Computed values

We ran r2SCAN+U on orthorhombic ZnCrF4 [#65] and found that its energy of formation is -2.61 eV per atom. When Mg2Mn [P4/nmm] is calculated with r2SCAN, the energy of formation is 0.04 eV per atom. When ScTi3N5 [C2/m] is calculated with r2SCAN, the energy of formation is -1.76 eV per atom. When SrRu2S5 [Cmc21] is calculated with r2SCAN, the energy of formation is -1.06 eV per atom.